Ti₃Zn₂Ga (010) in Cmmm, No. 65; DFT (PBEsol); surface energy 1.89 J/m2
SrNb2O4 in Pbcm, (010) surface; r2SCAN meta-GGA; surface energy 1.17 J/m2